formula, system, theory, remark, result
the reaction CH2N* → CH2* + N* on N-terminated ε-TaN(10-11), -, harmonic transition-state theory on optB88-vdW//rev-vdW-DF2, the same calculation in rev-vdW-DF2 missed its lab check on barriers, "log10 k_f(200 °C) in s⁻¹ -2.2; log10 k_f(300 °C) in s⁻¹ 0.6; log10 k_f(400 °C) in s⁻¹ 2.5; 300 °C reverse rate constant per site at unit coverages, log10(k/s⁻¹) -5.1"
AlH₂(N(CH₃)₃)(a) → AlH(N(CH₃)₃)(a) + H(a) on molybdenum(110), -, harmonic transition-state theory on RPBE//rev-vdW-DF2, "no saddle, as the path falls straight to the products; further bonds break past the saddle", "log10 k_f(200 °C) in s⁻¹ 12.3; log10 k_f(300 °C) in s⁻¹ 12.4; log10 k_f(400 °C) in s⁻¹ 12.4; 300 °C reverse rate constant per site at unit coverages, log10(k/s⁻¹) 10.7"
SiCl transfer from adsorbed cyclo[CH(SiCl)CHCHCHCH] to the Si-terminated C49-TiSi₂(021) surface (axes a < c < b) to leave adsorbed Cp, -, harmonic transition-state theory on optB88-vdW//rev-vdW-DF2, the same calculation in rev-vdW-DF2 missed its lab check on barriers, "log10 k_f(200 °C) in s⁻¹ 7.4; log10 k_f(300 °C) in s⁻¹ 8.6; log10 k_f(400 °C) in s⁻¹ 9.4; 300 °C reverse rate constant per site at unit coverages, log10(k/s⁻¹) 7.1"
the reaction cyclo[CCHCHCHCHCH]* + O* → cyclo[CCCHCHCHCH]* + OH* on Rh(111), -, harmonic transition-state theory on RPBE//rev-vdW-DF2, -, "log10 k_fwd (s⁻¹ per site, unit coverages) at 200 °C -2.2; log10 k_fwd (s⁻¹ per site, unit coverages) at 300 °C 0.5; log10 k_fwd (s⁻¹ per site, unit coverages) at 400 °C 2.4; 300 °C reverse rate constant per site at unit coverages, log10(k/s⁻¹) 0.6"
Br–H bond scission in HBr* to give Br* and H* on Si-terminated hexagonal MoSi₂(101̄1), -, harmonic transition-state theory on optB88-vdW//rev-vdW-DF2, the same calculation in rev-vdW-DF2 missed its lab check on barriers, log10 k_f(200 °C) in s⁻¹ 11.3; log10 k_f(300 °C) in s⁻¹ 11.3; log10 k_f(400 °C) in s⁻¹ 11.4; log10 of the probability of reaction per surface impingement from the gas at 300 °C -0.5
Al(C₂H₅)* → Al* + C₂H₅* on the Al/Ni-terminated NiAl(110) surface, -, harmonic transition-state theory on optB88-vdW//rev-vdW-DF2, the same calculation in rev-vdW-DF2 missed its lab check on barriers, "log10 k_f(200 °C) in s⁻¹ -2.5; log10 k_f(300 °C) in s⁻¹ 0.1; log10 k_f(400 °C) in s⁻¹ 1.8; 300 °C reverse rate constant per site at unit coverages, log10(k/s⁻¹) 10.4"
the reaction Co(iPr-amd)2* → Co(CH3CH(CH2)NC(CH3)NCH(CH3)CH3)(iPr-amd)* + H* on Co(0001), "iPr-amd: N,N'-diisopropylacetamidinate", harmonic transition-state theory on RPBE//rev-vdW-DF2, "may be bound too weakly, as this method favours another spin; the reactant is unbound in this method, so this means little", log10 k_f(200 °C) in s⁻¹ -4.3; log10 k_f(300 °C) in s⁻¹ -1.6; log10 k_f(400 °C) in s⁻¹ 0.2
the reaction CH2CH* → CH2C* + H* on Si-terminated Mo3Si(110), -, harmonic transition-state theory on optB88-vdW//rev-vdW-DF2, the same calculation in rev-vdW-DF2 missed its lab check on barriers, "log10 k_f(200 °C) in s⁻¹ 7.2; log10 k_f(300 °C) in s⁻¹ 8.2; log10 k_f(400 °C) in s⁻¹ 9.0; 300 °C reverse rate constant per site at unit coverages, log10(k/s⁻¹) 10.6"
surface decomposition of SiCl₂I₂* to SiClI₂* + Cl* on the Si termination of tetragonal-phase WSi₂(112), -, harmonic transition-state theory on r2SCAN+rVV10//rev-vdW-DF2, the same calculation in rev-vdW-DF2 missed its lab check on barriers; an adsorbate has partly split; further bonds break past the saddle, log10 k_f(200 °C) in s⁻¹ 2.4; log10 k_f(300 °C) in s⁻¹ 4.2; log10 k_f(400 °C) in s⁻¹ 5.5
reaction Ti(N(CH3)2)2(HCl)(NH2)* → Ti(N(CH3)2)2(NH2)* + HCl* on N/Ti-terminated TiN(100), -, harmonic transition-state theory on r2SCAN+rVV10//rev-vdW-DF2, "the same calculation in rev-vdW-DF2 missed its lab check on barriers; only an estimate, as no saddle converged; a reactant or product has no intact minimum; further bonds break past the saddle", log10 k_f(200 °C) in s⁻¹ 10.3; log10 k_f(300 °C) in s⁻¹ 10.9; log10 k_f(400 °C) in s⁻¹ 11.3
the reaction CH2CCHC* → CHCCHC* + H* on Ru(10-11), -, harmonic transition-state theory on optB88-vdW//rev-vdW-DF2, the same calculation in rev-vdW-DF2 missed its lab check on barriers, "log10 k_f(200 °C) in s⁻¹ 9.9; log10 k_f(300 °C) in s⁻¹ 10.5; log10 k_f(400 °C) in s⁻¹ 10.9; 300 °C reverse rate constant per site at unit coverages, log10(k/s⁻¹) 7.1"
cyclo[C(C)CCHCHCH]* → CCHCHCHCC* on Ir(211), -, harmonic transition-state theory on RPBE//rev-vdW-DF2, -, log10 k_f(200 °C) in s⁻¹ -1.9; log10 k_f(300 °C) in s⁻¹ 0.8; log10 k_f(400 °C) in s⁻¹ 2.7; log10 k_r (s⁻¹) for the reverse reaction at 300 °C 1.9
Al(N(CH₃)₂)2(ad) → Al(N(CH₃)₂)(ad) + N(CH₃)₂(ad) on IrAl(110) (Al/Ir-terminated), -, harmonic transition-state theory on rev-vdW-DF2, this method missed its lab check on barriers, "log10 k_f(200 °C) in s⁻¹ 3.8; log10 k_f(300 °C) in s⁻¹ 5.6; log10 k_f(400 °C) in s⁻¹ 6.9; 300 °C reverse rate constant per site at unit coverages, log10(k/s⁻¹) 8.9"
the reaction TiBr4* + H* → TiBr3* + HBr* on Al-terminated Al3Ti(110), -, harmonic transition-state theory on optB88-vdW//rev-vdW-DF2, "the same calculation in rev-vdW-DF2 missed its lab check on barriers; the program warned about an electronic state; only an estimate, as no saddle converged", "log10 k_fwd (s⁻¹ per site, unit coverages) at 200 °C -3.4; log10 k_fwd (s⁻¹ per site, unit coverages) at 300 °C -0.3; log10 k_fwd (s⁻¹ per site, unit coverages) at 400 °C 1.9; 300 °C reverse rate constant per site at unit coverages, log10(k/s⁻¹) 11.8"
reaction AlBr₂I(a) → AlBr₂(a) + I(a) on Al-terminated γ-TiAl(110), -, harmonic transition-state theory on optB88-vdW//rev-vdW-DF2, the same calculation in rev-vdW-DF2 missed its lab check on barriers; the saddle is mainly another motion than the bond's breaking, "log10 k_f(200 °C) in s⁻¹ 11.6; log10 k_f(300 °C) in s⁻¹ 11.8; log10 k_f(400 °C) in s⁻¹ 11.8; 300 °C reverse rate constant per site at unit coverages, log10(k/s⁻¹) 11.2; log10 of the probability of reaction per surface impingement from the gas at 300 °C 0.0"
SiFI₂* ⟶ SiFI* + I* at the Si-terminated (011) facet of PtSi (lattice constants b < a < c), -, harmonic transition-state theory on r2SCAN+rVV10//rev-vdW-DF2, the same calculation in rev-vdW-DF2 missed its lab check on barriers; the saddle has no imaginary mode on a rigid slab, "log10 k_f(200 °C) in s⁻¹ 11.7; log10 k_f(300 °C) in s⁻¹ 11.8; log10 k_f(400 °C) in s⁻¹ 11.9; 300 °C reverse rate constant per site at unit coverages, log10(k/s⁻¹) 7.7"
the reaction CH3OH* → CH3* + OH* on W(110), -, harmonic transition-state theory on rev-vdW-DF2, this method missed its lab check on barriers; a structure isn't fully relaxed, "log10 k_f(200 °C) in s⁻¹ 3.7; log10 k_f(300 °C) in s⁻¹ 5.4; log10 k_f(400 °C) in s⁻¹ 6.7; 300 °C reverse rate constant per site at unit coverages, log10(k/s⁻¹) -10.8; log10 of the probability of reaction per surface impingement from the gas at 300 °C -3.3"
"CH₂CCH* → CH₂* + CHC* on Si-terminated RhSi(011) (MnP type, lattice parameters b < a < c)", -, harmonic transition-state theory on optB88-vdW//rev-vdW-DF2, the same calculation in rev-vdW-DF2 missed its lab check on barriers, "log10 k_f(200 °C) in s⁻¹ -2.0; log10 k_f(300 °C) in s⁻¹ 0.7; log10 k_f(400 °C) in s⁻¹ 2.6; 300 °C reverse rate constant per site at unit coverages, log10(k/s⁻¹) 5.9"
CH₂C* → CH₂* + C* on Si-terminated NbSi₂(101̄2), -, harmonic transition-state theory on r2SCAN+rVV10//rev-vdW-DF2, the same calculation in rev-vdW-DF2 missed its lab check on barriers, "log10 k_f(200 °C) in s⁻¹ 0.1; log10 k_f(300 °C) in s⁻¹ 2.3; log10 k_f(400 °C) in s⁻¹ 3.9; 300 °C reverse rate constant per site at unit coverages, log10(k/s⁻¹) 4.9"
Al(N(CH₃)₂)3* + TaF₅* → Al(N(CH₃)₂)3F* + TaF₄* on the Al-terminated Al₃Ta(110) surface, -, harmonic transition-state theory on optB88-vdW//rev-vdW-DF2, "the same calculation in rev-vdW-DF2 missed its lab check on barriers; the barrier may be too low, as DFT didn't follow the whole path", "log10 k_fwd (s⁻¹ per site, unit coverages) at 200 °C 5.3; log10 k_fwd (s⁻¹ per site, unit coverages) at 300 °C 6.7; log10 k_fwd (s⁻¹ per site, unit coverages) at 400 °C 7.7; 300 °C reverse rate constant per site at unit coverages, log10(k/s⁻¹) 6.5"
the reaction NH3* + O* → NH2* + OH* on Al/Rh-terminated RhAl(110), -, harmonic transition-state theory on optB88-vdW//rev-vdW-DF2, the same calculation in rev-vdW-DF2 missed its lab check on barriers, "log10 k_fwd (s⁻¹ per site, unit coverages) at 200 °C 4.6; log10 k_fwd (s⁻¹ per site, unit coverages) at 300 °C 5.9; log10 k_fwd (s⁻¹ per site, unit coverages) at 400 °C 6.8; 300 °C reverse rate constant per site at unit coverages, log10(k/s⁻¹) 8.7"
"acac detachment on Al/Sc-terminated Al₃Sc(111) (Al(N(CH₃)₂)(acac) → Al(N(CH₃)₂) + acac, all species adsorbed)", acac: acetylacetonate, harmonic transition-state theory on optB88-vdW//rev-vdW-DF2, the same calculation in rev-vdW-DF2 missed its lab check on barriers; DFT didn't follow the whole path, "log10 k_f(200 °C) in s⁻¹ 3.7; log10 k_f(300 °C) in s⁻¹ 5.4; log10 k_f(400 °C) in s⁻¹ 6.6; 300 °C reverse rate constant per site at unit coverages, log10(k/s⁻¹) 7.8"
*CH₃CH(CH₃)CH(CH₃)CH₃ → *CH₃CH(CH₃)C(CH₃)CH₃ + *H on RuAl(100) (Al-terminated), -, harmonic transition-state theory on optB88-vdW//rev-vdW-DF2, the same calculation in rev-vdW-DF2 missed its lab check on barriers, "log10 k_f(200 °C) in s⁻¹ -6.1; log10 k_f(300 °C) in s⁻¹ -3.0; log10 k_f(400 °C) in s⁻¹ -0.9; 300 °C reverse rate constant per site at unit coverages, log10(k/s⁻¹) -0.6; log10 of the probability of reaction per surface impingement from the gas at 300 °C -13.7"
CH₃CCHC(CH₃)O* → CH₃CCHCCH₃* + O* on Co/Si-terminated CoSi(100), -, harmonic transition-state theory on RPBE//rev-vdW-DF2, -, "log10 k_f(200 °C) in s⁻¹ 8.3; log10 k_f(300 °C) in s⁻¹ 9.2; log10 k_f(400 °C) in s⁻¹ 9.8; 300 °C reverse rate constant per site at unit coverages, log10(k/s⁻¹) 8.4"
scission of Si₃H₈* into SiH₃SiHSiH₃* and H* on the (100) face of the δ phase of Ni₂Si terminated by Ni (axes b < a < c), -, harmonic transition-state theory on RPBE//rev-vdW-DF2, "an adsorbate has partly split; the barrier may be too low, as DFT didn't follow the whole path; it probably has a faster way to split", log10 k_f(200 °C) in s⁻¹ 10.9; log10 k_f(300 °C) in s⁻¹ 11.4; log10 k_f(400 °C) in s⁻¹ 11.8
reaction CN* → C* + N* on Ni/Si-terminated NiSi(010) (axes b < a < c), -, harmonic transition-state theory on r2SCAN+rVV10//rev-vdW-DF2, the same calculation in rev-vdW-DF2 missed its lab check on barriers, "log10 k_f(200 °C) in s⁻¹ -7.6; log10 k_f(300 °C) in s⁻¹ -4.0; log10 k_f(400 °C) in s⁻¹ -1.5; 300 °C reverse rate constant per site at unit coverages, log10(k/s⁻¹) -9.1"
SiCl₂(a) → SiCl(a) + Cl(a) on the Cu(111) facet, -, harmonic transition-state theory on rev-vdW-DF2, this method missed its lab check on barriers, "log10 k_f(200 °C) in s⁻¹ 9.3; log10 k_f(300 °C) in s⁻¹ 9.8; log10 k_f(400 °C) in s⁻¹ 10.2; 300 °C reverse rate constant per site at unit coverages, log10(k/s⁻¹) 9.6; log10 of the probability of reaction per surface impingement from the gas at 300 °C 0.0"
CH₂CH* → C₂H₂* + H* on Al/Co-terminated CoAl(110), -, harmonic transition-state theory on rev-vdW-DF2, this method missed its lab check on barriers, "log10 k_f(200 °C) in s⁻¹ 8.9; log10 k_f(300 °C) in s⁻¹ 9.7; log10 k_f(400 °C) in s⁻¹ 10.2; 300 °C reverse rate constant per site at unit coverages, log10(k/s⁻¹) 1.8"
reaction HI* → H* + I* on Al-terminated θ-CuAl2(001) precovered with 10.9 F per nm², supercell area of 1.46 nm², harmonic transition-state theory on optB88-vdW//rev-vdW-DF2, "the same calculation in rev-vdW-DF2 missed its lab check on clean surfaces' barriers; the surface itself rearranges; the layer rearranges into a lower form than its reference; the layer has a lower arrangement that the search missed; counts from the reactant's rearranged layer; the top may be too high, as its layer is in a higher form than the reactant's; the search may have missed a lower arrangement of the layer; may include a further rebuilding of the surface; only an estimate, as no saddle converged", log10 k_f(200 °C) in s⁻¹ 12.9; log10 k_f(300 °C) in s⁻¹ 12.7; log10 k_f(400 °C) in s⁻¹ 12.6
CHCHCHCHC(a) → CHCCHCHC(a) + H(a) on the Ni(111) facet, -, harmonic transition-state theory on r2SCAN+rVV10//rev-vdW-DF2, the same calculation in rev-vdW-DF2 missed its lab check on barriers, "log10 k_f(200 °C) in s⁻¹ 4.2; log10 k_f(300 °C) in s⁻¹ 5.8; log10 k_f(400 °C) in s⁻¹ 7.0; 300 °C reverse rate constant per site at unit coverages, log10(k/s⁻¹) 3.9"